compound; space group; case; theory; computed largest spacing between adjacent energy levels near the Fermi level [eV]; computed energy gap between occupied and unoccupied states [eV]; observed
MgZnSe2; R3m; -; HSE06+D3(BJ); 2.767; 2.767; -
Ga3AlN4; P3m1; O substituting for N (site 3 of 4), 1 in 16; DFT-LDA; 1.917; 0.000; Al0.25Ga0.75N (alloy, amorphous): optical gap 4.1 eV (film, from transmission cutoff near 300 nm, UV-visible transmission)